1. ordered Cd0.2Zn0.8O (space group Immm), +4.5% axial strain along [010] at fixed cross-section: r2SCAN mean nearest-neighbour (NN) spacing 2.129 Å, shortest Cd–X distance (X in the first shell) 2.317 Å, longest Cd bond length in the first coordination shell 2.323 Å
2. SrGaSiH (space group P3m1), under biaxial strain of -1.2% in the (10-10) plane: HSE06 (remark: doubtful: two programs disagree under PBEsol) mean nearest-neighbour (NN) spacing 2.097 Å, shortest Ga–X distance (X in the first shell) 1.748 Å, longest Ga bond length in the first coordination shell 1.748 Å
3. CuCo2Al3 (space group I4/mmm), +4.5% shear strain between [100] and [001]: r2SCAN mean nearest-neighbour (NN) spacing 2.414 Å, shortest Al–X distance (X in the first shell) 2.388 Å, longest Al bond length in the first coordination shell 2.972 Å
4. yavapaiite-type SrGeP2O8 (space group C2/m), (001) in-plane biaxial strain of +2.4%, no out-of-plane cell relaxation: r2SCAN mean nearest-neighbour (NN) spacing 1.653 Å, shortest P–X distance (X in the first shell) 1.506 Å, longest P bond length in the first coordination shell 1.568 Å
5. BiOF (space group R-3m), sheared by +4.5% between the [1-100] and [0001] axes: HSE06+D3 mean nearest-neighbour (NN) spacing 2.295 Å, shortest F–X distance (X in the first shell) 2.470 Å, longest F bond length in the first coordination shell 3.071 Å
6. ordered In0.6Ga0.4N (space group C2/m), keeping the In3Al2N5 lattice: r2SCAN mean nearest-neighbour (NN) spacing 2.156 Å, average distance from the Ga site to its 6 nearest neighbors 2.156 Å
7. Hf2FeAl (space group P4/mmm), spins 120° spiral: PBEsol mean nearest-neighbour (NN) spacing 2.746 Å
8. PtRu8 (space group I4/mmm), keeping the PtNi8 lattice: r2SCAN mean nearest-neighbour (NN) spacing 2.481 Å, average distance from the Ru site to its 12 nearest neighbors 2.507 Å
9. NaKSe (space group Cmme), keeping the NaAgSe lattice: PBEsol mean nearest-neighbour (NN) spacing 2.817 Å, average distance from the K site to its 2 nearest neighbors 3.028 Å
10. Ir3Ge (space group Pm-3m), keeping the Ni3Ge lattice: r2SCAN mean nearest-neighbour (NN) spacing 2.498 Å, average distance from the Ir site to its 12 nearest neighbors 2.498 Å
11. rhodplumsite (Rh3Pb2S2), (0001) in-plane biaxial strain of +1.6%, no out-of-plane cell relaxation: r2SCAN mean nearest-neighbour (NN) spacing 2.485 Å, shortest Rh–X distance (X in the first shell) 2.320 Å, longest Rh bond length in the first coordination shell 2.320 Å
12. Nb5Pb (space group Cmmm), (010) in-plane biaxial strain of +1%, no out-of-plane cell relaxation: r2SCAN mean nearest-neighbour (NN) spacing 2.856 Å, shortest Pb–X distance (X in the first shell) 2.950 Å, longest Pb bond length in the first coordination shell 3.533 Å
13. CaLa2O4 (space group Fd-3m), keeping the CaY2O4 lattice: HSE06 mean nearest-neighbour (NN) spacing 2.227 Å, average distance from the La site to its 6 nearest neighbors 2.337 Å
14. In2GaSe2S (space group P3m1), sheared by +2.4% between the [1-100] and [0001] axes: r2SCAN+D3(BJ) mean nearest-neighbour (NN) spacing 2.542 Å, shortest Ga–X distance (X in the first shell) 2.495 Å, longest Ga bond length in the first coordination shell 2.618 Å
15. CoNi4Cu3 (space group P2/m), (001) in-plane biaxial strain of +2%, no out-of-plane cell relaxation: PBEsol mean nearest-neighbour (NN) spacing 2.462 Å, shortest Co–X distance (X in the first shell) 2.431 Å, longest Co bond length in the first coordination shell 2.526 Å
16. CdZnPbO4 (space group P2/m), on the lattice of CdZnSnO4: r2SCAN mean nearest-neighbour (NN) spacing 2.087 Å, average distance from the Pb site to its 6 nearest neighbors 2.148 Å
17. W (space group Fd-3m), (001) in-plane biaxial strain of +2.25%, no out-of-plane cell relaxation: r2SCAN mean nearest-neighbour (NN) spacing 2.776 Å, shortest W–X distance (X in the first shell) 2.631 Å, longest W bond length in the first coordination shell 3.235 Å
18. VRh2 (space group I4/mmm), keeping the CrRh2 lattice: r2SCAN mean nearest-neighbour (NN) spacing 2.568 Å, average distance from the V site to its 12 nearest neighbors 2.601 Å
19. Zr3NiO (space group Cmcm), (001) in-plane biaxial strain of -3%, no out-of-plane cell relaxation: r2SCAN mean nearest-neighbour (NN) spacing 2.318 Å, shortest Zr–X distance (X in the first shell) 2.232 Å, longest Zr bond length in the first coordination shell 2.302 Å
20. SrPb2 (space group P21/m), keeping the SrSb2 lattice: PBEsol mean nearest-neighbour (NN) spacing 3.222 Å, average distance from the Pb site to its 2 nearest neighbors 3.198 Å
21. Nb2Ru5 (space group R-3m), keeping the Mo2Ru5 lattice: r2SCAN mean nearest-neighbour (NN) spacing 2.646 Å, average distance from the Nb site to its 12 nearest neighbors 2.753 Å
22. Ga6NP5 (space group P3m1), (0001) in-plane biaxial strain of +1%, no out-of-plane cell relaxation: r2SCAN mean nearest-neighbour (NN) spacing 2.270 Å, shortest Ga–X distance (X in the first shell) 1.961 Å, longest Ga bond length in the first coordination shell 2.362 Å
23. Mg3Nb2O8 (space group C2/m), -3% uniaxial strain along [100], other dimensions held: r2SCAN mean nearest-neighbour (NN) spacing 1.893 Å, shortest Mg–X distance (X in the first shell) 2.040 Å, longest Mg bond length in the first coordination shell 2.077 Å
24. Pt2Cu3 (space group R-3m), keeping the Co2Cu3 lattice: r2SCAN mean nearest-neighbour (NN) spacing 2.416 Å, average distance from the Pt site to its 12 nearest neighbors 2.584 Å